Calculated properties

HISS run on ZnAu2Pt in I-4m2, no. 119 finished: mean density of states in a window of roughly ±0.4 eV centred on E_F = 0.197 states/eV per atom
r2SCAN meta-GGA run on Hf7C2N5 in I4/mmm, no. 139, titanium on the hafnium site (site 3 of 4), 14.3% Ti substitution finished: mean density of states in a window of roughly ±0.4 eV centred on E_F = 0.258 states/eV per atom
HSE06 hybrid DFT run on MnPt4CoNi3 in Imm2 finished: mean density of states in a window of roughly ±0.4 eV centred on E_F = 0.404 states/eV per atom, spin polarization around the Fermi energy = -15.42 %, largest single-site spin moment (m_max) = 4.184 Bohr magnetons
DFT (PBEsol) run on Al4Ga2N5P in P3m1, no. 156, neutral phosphorus on the aluminum site (site 4 of 4), 36-atom host supercell finished: mean density of states in a window of roughly ±0.4 eV centred on E_F = 0.104 states/eV per atom